optB86b-vdW predicts that TiVAs$_{2}$ (Pmc2$_{1}$, no. 26) has a DOS near E$_{F}$ (about ±0.2 eV) of 0.893 states/eV per atom.
HISS predicts that Pt$_{5}$ScAs (P4/mmm, no. 123) (cell parameters taken from ScPt$_{5}$P) has a DOS near E$_{F}$ (about ±0.2 eV) of 0.091 states/eV per atom.